First-principles data

Compound & Symmetry & System & Method & Result \\
\hline
yttrium indium phosphide Y$_{2}$InP & R$\bar{3}$m, no. 166 & - & HSE06 & density of states within about 0.2 eV of the Fermi energy 0.368 states/eV per atom; ⟨v$_{F}$⟩ 6.502 10⁵ m/s \\
titanium vanadium indium carbide TiVInC & P6$_{3}$mc, no. 186 & (11$\bar{2}$0) surface, 6.1-Å-thick slab & PBEsol & density of states within about 0.2 eV of the Fermi energy 0.670 states/eV per atom \\